{"compound": "non-crystalline SiO2 with 4.1 surface OH per nm²", "system": "reaction O-SiH(NMe2)2* → O-SiH(NMeCH2)* + HNMe2 (hydrogen transfer between ligands; following O-H* + SiH(NMe2)3 → O-SiH(NMe2)2* + HNMe2; the grafted Si is bonded to one O of the surface), 1.45 nm² simulation cell", "method": "rev-vdW-DF2//r2SCAN+rVV10", "remark": "not checked against measurements; one patch of a glass that a learned potential made; other bonds change too", "reverse barrier (from the adsorbed products) [eV]": 1.03, "overall barrier (largest rise from any state to a later one, desorption included) [eV]": 2.77}
{"compound": "gaseous IrMeF2", "system": "name: difluoro(methyl)iridium", "method": "B2GP-PLYP-D3(BJ)//ωB97X-D3(BJ)", "remark": "not checked against measurements", "vertical ionization energy [eV]": 9.93, "adiabatic ionization energy [eV]": 9.85, "vertical electron affinity [eV]": 1.91, "adiabatic electron affinity [eV]": 2.23, "anion vertical detachment energy [eV]": 2.53}
{"compound": "Ru2YP2", "space_group": "I4/mmm, No. 139", "system": "r²SCAN geometry", "method": "LAK + Boltzmann transport with a constant relaxation time", "remark": "the same calculation in r2SCAN missed its lab check on Hall coefficients for a constant mean free path", "ordinary weak-field Hall coefficient at 295 K (negative if electron-like) (field along a) [×10⁻¹⁰ m³/C]": 5.39, "ordinary weak-field Hall coefficient at 295 K (negative if electron-like) (field along c) [×10⁻¹⁰ m³/C]": 2.54, "ordinary weak-field Hall coefficient at 295 K (negative if electron-like) (averaged over directions) [×10⁻¹⁰ m³/C]": 4.44}
{"compound": "pristine TiN(100)", "system": "reaction [C2H3O2]* + Ru(EtCp)(dmpd) → dmpd* + [C2H3O2]Ru(EtCp)* (Ru(EtCp)(dmpd) = (2,4-dimethylpentadienyl)(ethylcyclopentadienyl)ruthenium) at a full inhibitor layer of acetic acid (bound by AcOH → C2H3O2* + ½ H2; 5.6 per nm²), less one molecule per cell,, 1.78 nm² periodic slab model", "method": "r2SCAN+rVV10", "remark": "not checked against measurements; from a constrained structure, not a true saddle", "transition-state energy (relative to the separated reactants) [eV]": 3.26, "activation barrier (from the adsorbed state) [eV]": 4.54}